Computed values

Q: What does r2SCAN+rVV10 give for monoclinic iodyl disulfate (space group P21/c)?
A: The hole polaron level depth (ε_pol − E_VBM) is 2.47 eV and the energy gain upon hole self-trapping is 0.92 eV.